Computed values

non-crystalline InGaZnO₄, Zn atom (bonded to 5 O at 1.95 to 2.18 Å), melt-quench model no. 4, without defects
functional: HSE06 on r²SCAN geometries
remark: such values missed their lab check; a learned potential made the glass
⁶⁷Zn quadrupolar coupling constant C_Q: -16.9 MHz

O1-cobalt dioxide
functional: optB88-vdW//rev-vdW-DF2
remark: not checked against measurements; has imaginary modes; open d shells are described poorly without a U
harmonic-phonon reaction enthalpy for formation from solid Co and O₂ gas (298 K, 1 bar): -1.060 eV atom⁻¹

sapphire (alumina), Feᵢ defect, charge 0, spin 1, about S6 symmetry, nucleus: Al with 6 O at 1.87 to 2.05 Å and 1 Fe at 2.13 Å, 2.13 Å from the atom with the most spin, mean of 2 alike
functional: HSE06 hybrid DFT
remark: the isotropic part lacks core polarization
isotropic hyperfine parameter a for ²⁷Al: -63.0 MHz
axial part b of the aluminum-27 hyperfine interaction (A∥ = A_iso + 2b): 0.32 MHz

reaction O2* → 2 O* on Ru(0001) precovered with 1.3 dmbd per nm², 1.59 nm² cell, dmbd: 2,3-dimethylbutadiene
functional: harmonic transition-state theory on r²SCAN+rVV10//rev-vdW-DF2
remark: the same calculation in rev-vdW-DF2 missed its lab check on clean surfaces' barriers; any barrier to entering the layer is left out
log10 of the reactive sticking coefficient at 300 °C, neglecting site blocking by the layer: 0.0

gaseous Ru(acac)(CO)⁺, singlet, cation of: (acetylacetonato)(carbonyl)ruthenium
functional: r²SCAN-D4//ωB97X-D3(BJ)
triplet energy relative to the singlet (without ZPE): 0.21 eV

Si–N bond cleavage by F⁻ in the silicon nitride cluster model Si(NH₂)₃-NHSi(NH₂)₃ in aqueous solution, associative pathway, 3 additional explicit waters, etchant concentration 1 mol/L
functional: ωB97M-V/SMD//B3LYP-D4
remark: this method missed its lab check; ωB97M-V's Si-N barriers are far below those from measured etch rates
Gibbs energy of activation at 25 °C taken as the largest increase from the reactants or any preceding minimum: 77.5 kJ mol⁻¹
log10 of the pseudo-first-order Eyring rate constant per bond in s⁻¹ at 25 °C and 1 mol/L etchant: -0.8
log10 of the dilute-limit bimolecular TST rate constant per bond in M⁻¹ s⁻¹ at 25 °C: -0.8

Ni ad-cluster of 2 atoms on Ti(0001), lowest-energy geometry found, no chemical reaction with the support
functional: r²SCAN+rVV10
remark: this method missed its lab check; the slab's magnetism may be an artefact
energy gain per atom on clustering of isolated adatoms (positive if clustering is favourable): 0.18 eV
energy cost of splitting off one atom as an isolated adatom: 0.37 eV
energy per atom relative to the bulk metal: 0.18 eV
Eb/n relative to isolated gas-phase atoms (positive = bound): 4.67 eV

1.3×10²¹ cm⁻³ B-doped SiC (polytype 4H, P63mc, C-site dopant fraction 2.78%), neutral dopant in a periodic supercell, quasi-cubic site with 4 Si neighbors, undoped r2SCAN lattice parameters, 3m site symmetry, without SOC
functional: r2SCAN meta-GGA
remark: not checked against measurements; another form is close in energy, and other methods may prefer it; its carriers are neither clearly free nor bound
spin-down (minority) shift on doping of the lowest branch of the split conduction band edge: 0.067 eV
spectral weight of the lowest minority-spin CBM-derived level: 85 %
doping-induced energy shift of the second-lowest CBM sublevel, minority spin: 0.225 eV
spectral weight of the second-lowest CBM-derived level (minority spin): 14 %

amorphous SiO2 with 4.1 OH per nm², band of the O-H stretch of weakly hydrogen-bonded OH bonded to Si (one mode per cell) at the reacting site before the step O-H* + O-Hf(NEtMe)3* → (O)2Hf(NEtMe)2* + HNEtMe (earlier: Hf(NEtMe)4 binds at O-H and loses NEtMe as HNEtMe), 1.5 nm² cell
functional: DFT (PBEsol)
remark: one small patch, and a learned potential made the glass
mean bond distance of the stretching bonds: 0.978 angstrom

gaseous SiF(NHMe), name: fluoro(methylamido)silicon
functional: B2GP-PLYP-D3(BJ)//ωB97X-D3(BJ)
remark: not checked against measurements
vertical IE: 9.40 eV
adiabatic ionisation energy: 8.95 eV

the reaction HCN* → CN* + H* on Si-terminated Mo3Si(110)
functional: r²SCAN+rVV10//rev-vdW-DF2
remark: the same calculation in rev-vdW-DF2 missed its lab check
activation energy (Ea) relative to the adsorbed reactant state: 1.07 eV
ETS relative to the gas-phase reactant: -0.52 eV

a-InGaZnO (In:Ga:Zn = 2:1:1), In atom (bonded to 5 O at 2.11 to 2.27 Å), melt-quench model no. 5, without defects
functional: r2SCAN meta-GGA
remark: such values missed their lab check, which had only other elements; a learned potential made the glass
¹¹⁵In quadrupole coupling C_Q (eQV_zz/h): 236 MHz
quadrupolar asymmetry: 0.55

gas-phase dissociative ionization e⁻ + GeMe(NH2)2 → GeMe(NH2) + NH2⁺ + 2 e⁻
functional: ωB97M-V//ωB97X-D3(BJ)
remark: not checked against measurements
0 K thermochemical limit for the reaction: 12.94 eV

thermal ALD of Al3Sc on Al/Sc-terminated Al3Sc(111) from ScCp3, then AlH(CH3)2, doses: 10 Pa for 2 s then 100 Pa for 10 s, with 5 s purges
functional: a mean-field microkinetic model on rev-vdW-DF2 (worse than guessing on published processes)
remark: this model missed its lab check; the precursor already loosens a ligand as it lands; the model has no sink for the precursor's carbon, so any that stays limits growth; no growth of Al3Sc, with solid C favoured; that may be false, as this functional puts deposition too far uphill; the co-reactant alone keeps depositing its own metal; not yet steady
net Al GPC at 100 °C: 0.64 atoms/nm²
net Sc GPC at 100 °C: 0.00 atoms/nm²

reaction MoH2Cp2(g) → Mo(s) + 5 C2H2(g) + H2(g)
functional: RPBE//rev-vdW-DF2
remark: this method missed its lab check, putting depositions too far uphill
ΔE_elec of reaction: 9.56 eV
free energy change of the reaction at 200 °C, 1 bar of each gas: 5.12 eV
free energy change of the reaction at 300 °C, 1 bar of each gas: 4.29 eV
free energy change of the reaction at 400 °C, 1 bar of each gas: 3.46 eV

the reaction CH3CH(CH3)OH* → CH3CH(CH2)OH* + H* on Rh(111) precovered with 3.0 PF3 per nm², 1.01 nm² cell
functional: RPBE//rev-vdW-DF2
activation energy (Ea) relative to the adsorbed reactant state: 1.16 eV
transition-state energy relative to that on the clean surface, both referenced to the gas phase: 0.27 eV